Simulation summary

rev-vdW-DF2 predicts that the band of the Hf-O stretch of O bonded to C and Hf (mixed with the skeletal bend at O bonded to C and Hf; rock of CH3 bonded to C; the higher in wavenumber of 2 such; one mode per cell) at the reacting site after the step O-H* + Hf(OEt)4 → O-Hf(OEt)3* + EtOH on hydroxylated (101) face of α-cristobalite SiO2 with 4.9 OH nm⁻² present as single silanols (1.6 nm² cell) (remark: not checked against measurements; the product may have lower forms) has an IR intensity per cell from the dynamic dipole normal to the surface of 0.2 km/mol.